## In2BAs3 [Imm2], (100) surface, 5.9 Å film
RPBE results
remark: doubtful: it includes the strain energy of another functional's geometry
E_surf: 0.26 J/m^2

## (100) D022-TiGa3 surface, slab thickness = 7.6 Å
SevenNet-l3i5 (machine-learned potential) results
E_surf: 1.22 J/m^2

## CdHgZnTe3 [Imm2], (010) surface, 6.7 Å film
SevenNet-l3i5 (machine-learned potential) results
E_surf: 0.17 J/m^2

## (001) B1 HfN surface, slab thickness = 6.8 Å
PW91 results
remark: doubtful: it includes the strain energy of another functional's geometry
E_surf: 1.44 J/m^2

## Cu4TiS4 [I-42m], (001) surface, 21.4 Å film
DFT-PBE results
E_surf: 0.26 J/m^2

## cobalt boride (Co2B) [I4/mcm, tetragonal], (101) facet, slab thickness = 6.5 Å
DFT-PBE results
E_surf: 2.67 J/m^2

## (100) Te8S surface [C2, monoclinic], slab thickness = 7.4 Å
DFT-PBEsol results
E_surf: 0.20 J/m^2

## ZrTiN2 [R-3m], (10-10) surface, 5.3 Å film
DFT-PBE results
remark: doubtful: it includes the strain energy of another functional's geometry
E_surf: 2.73 J/m^2

## (11-20) Hg3S2Te surface [P3m1, trigonal], slab thickness = 6.6 Å
DFT-PBEsol results
remark: doubtful: it includes the strain energy of another functional's geometry
E_surf: 0.26 J/m^2

## (010) ordered AlP0.5As0.25Sb0.25 surface [Cm, monoclinic], slab thickness = 10.1 Å
DFT-PBE results
E_surf: 0.64 J/m^2

## (110) rock-salt CaTe surface [Fm-3m, cubic], slab thickness = 6.7 Å
DFT-PBEsol results
E_surf: 0.74 J/m^2

## (100) anti-rutile Ti2N surface, slab thickness = 5.0 Å
SevenNet-0 (machine-learned potential) results
E_surf: 2.35 J/m^2

## chalcopyrite CuInSe2 [I-42d], (110) surface, 4.1 Å film
DFT-r2SCAN results
remark: doubtful: it includes the strain energy of another functional's geometry
E_surf: 0.36 J/m^2

## PdAg3 intermetallic [I4/mmm, tetragonal], (100) facet, slab thickness = 4.1 Å
DFT-PBEsol results
remark: doubtful: it includes the strain energy of another functional's geometry
E_surf: 1.30 J/m^2

## Cr2In intermetallic [I4/mmm, tetragonal], (110) facet, slab thickness = 10.6 Å
DFT-r2SCAN results
E_surf: 1.51 J/m^2

## (110) Zr5CN4 surface [I4/mmm, tetragonal], slab thickness = 4.6 Å
DFT-PBE results
E_surf: 1.48 J/m^2

## silver copper oxide (AgCu3O2) [R-3m, rhombohedral], (0001) facet, slab thickness = 6.2 Å
DFT (LDA) results
remark: doubtful: it includes the strain energy of another functional's geometry
E_surf: 0.49 J/m^2

## (111) cubic Ag2O surface, slab thickness = 5.6 Å
DFT-PBE results
E_surf: 0.49 J/m^2

## (11-20) Ba2PCl surface [R-3m, rhombohedral], slab thickness = 9.2 Å
DFT-PBE results
remark: doubtful: it includes the strain energy of another functional's geometry
E_surf: 0.63 J/m^2

## L12 TiPd3 [Pm-3m], (111) surface, 6.7 Å film
SevenNet-l3i5 (machine-learned potential) results
E_surf: 1.24 J/m^2

## bismuth antimonide (BiSb) [R3m, rhombohedral], (11-20) facet, slab thickness = 13.3 Å
PET-OMAD-S (machine-learned potential) results
E_surf: 0.41 J/m^2

## (11-20) In2AlPAs2 surface [P3m1, trigonal], slab thickness = 4.2 Å
revPBE results
remark: doubtful: it includes the strain energy of another functional's geometry
E_surf: 0.36 J/m^2

## rock-salt ScC [Fm-3m], (001) surface, 18.5 Å film
DFT-r2SCAN results
E_surf: 1.46 J/m^2

## (11-20) MoSi3C4 surface [P3m1, trigonal], slab thickness = 4.6 Å
DFT-r2SCAN results
remark: doubtful: it includes the strain energy of another functional's geometry
E_surf: 2.51 J/m^2

## (10-10) 2H-GaP surface, slab thickness = 6.7 Å
DFT-r2SCAN results
remark: doubtful: it includes the strain energy of another functional's geometry
E_surf: 0.76 J/m^2
measured: GaP (zinc-blende, F-43m): surface energy 1.9 J/m² ((110) face)

## Rh3Al [P63/mmc], (0001) surface, 8.6 Å film
DFT-PBEsol results
E_surf: 2.16 J/m^2

## VSnH [P-6m2], (11-20) surface, 8.1 Å film
MACE-MPA-0 (machine-learned potential) results
E_surf: 0.94 J/m^2

## HfNb2CN2 [Immm], (001) surface, 9.4 Å film
PET-OMat-S (machine-learned potential) results
E_surf: 1.80 J/m^2

## (001) cubic CsO4Cl surface, slab thickness = 16.2 Å
revTPSS results
remark: doubtful: it includes the strain energy of another functional's geometry
E_surf: 0.03 J/m^2

## lithium bismuth oxide (LiBiO3) [R-3c, rhombohedral], (11-20) facet, slab thickness = 10.9 Å
TPSS results
remark: doubtful: it includes the strain energy of another functional's geometry
E_surf: 1.05 J/m^2

## strontium copper arsenide (SrCu2As2) [I4/mmm, tetragonal], (101) facet, slab thickness = 11.6 Å
DFT-PBEsol results
E_surf: 0.77 J/m^2

## Ge3C [P3m1], (11-20) surface, 9.0 Å film
DFT-PBE results
remark: doubtful: it includes the strain energy of another functional's geometry
E_surf: 0.32 J/m^2